First-principles data

## triclinic ordered Mg0.8Zn0.2In(100) surface (space group P-1), 10.1 Å film
r2SCAN meta-GGA results
average nearest-neighbour interatomic distance: 3.016 Å
separation of the film's two opposite outermost atomic planes: 9.210 Å
shortest nearest-neighbor distance: 2.969 Å

## orthorhombic Gd3YCu2O8 (space group Amm2)
MACE-MPA-0 (machine-learned potential) results
max. Γ phonon freq. (computed cell): 562.5 cm-1

## monoclinic CdSbP (space group C2)
HSE06 hybrid DFT results
computed E_g: 0.82 eV

## rhombohedral Ga5Al2As6Sb (space group R3m), tin incorporated on the aluminum sublattice (SnAl) (next to 4 As), 1 in 6
HSE06 hybrid DFT results
remark: doubtful
computed largest E_g near the Fermi energy: 0.354 eV

## monoclinic Pd5Ag (space group C2/m)
MACE-MPA-0 (machine-learned potential) results
B_0: 131 GPa

## orthorhombic Ru2AgCu3 (space group Amm2)
r²SCAN+SOC results
density of states within about 0.2 eV of the Fermi energy: 1.062 states/eV per atom

## triclinic Zn4Hf3SnO12 (space group P-1)
DFT (PBEsol) results
remark: doubtful
directionally averaged hole effective mass (harmonic mean): 1.027 m_0

## tetragonal Ba2SrSnO (space group P4/mmm)
DFT (PBEsol) results
Voigt–Reuss–Hill shear modulus: 29.88 GPa
Hill-averaged Young's modulus: 72.83 GPa
max. Γ phonon freq. (computed cell): 214.0 cm-1
VRH Poisson's ratio: 0.219
polycrystalline longitudinal sound velocity: 3.890 km/s
v_t (polycrystal): 2.334 km/s

## trigonal CdZn2STe2(11-20) surface (space group P3m1), 6.4 Å film
DFT (PBEsol) results
surface energy: 0.37 J m-2

## trigonal ordered Cd0.125Zn0.875S0.75Te0.25 (space group P3m1), iodine incorporated on the tellurium sublattice (ITe) (site 1 of 2), 25% I
HSE06 hybrid DFT results
remark: doubtful: the moment doesn't fit the electron count, so bands are partly filled on this k-mesh
computed energy gap between occupied and unoccupied states: 0.000 eV
cell spin magnetic moment: 0.778 μ_B
maximum site-projected spin moment: 0.215 μ_B

## rhombohedral potassium hexafluorophosphate (KPF6) (space group R-3), (11-20) surface, 3.7 Å film
HSE06 hybrid DFT results
ionization energy: 10.62 eV

## monoclinic Mg2Y3Au3In (space group Cm), palladium incorporated on the gold sublattice (PdAu) (next to 2 In, 4 Mg and 3 Y), 1 in 9
DFT (PBEsol) results
energy of substitution: 0.06 eV